[r2SCAN] intermetallic Y₆GaBi₂ (space group P6̄2m), neutral V_Y (11-fold site), supercell of 27 atoms: density of states within about 0.4 eV of the Fermi level = 1.185 states/eV per atom
[OFR2] eta2-AlCu, Ga_Cu (site 2 of 3), x_Ga = 10%: density of states within about 0.4 eV of the Fermi level = 0.233 states/eV per atom
[PBEsol] AgIr2Cu21 (space group P2/m): density of states within about 0.4 eV of the Fermi level = 0.455 states/eV per atom, energy of mixing from AgCu7 and IrCu7 in the Pmmm structure = 8.650 meV/atom
[PBEsol] V₄HfTiO₁₀ (vanadium hafnium titanium oxide) (space group Amm2), neutral Vac_O (next to 2 Ti and 2 V), supercell of 48 atoms: density of states within about 0.4 eV of the Fermi level = 0.635 states/eV per atom, spin polarisation near the Fermi level = 92.52 %, net spin moment of the cell = 24 μB, largest spin moment on one atom = 1.531 μB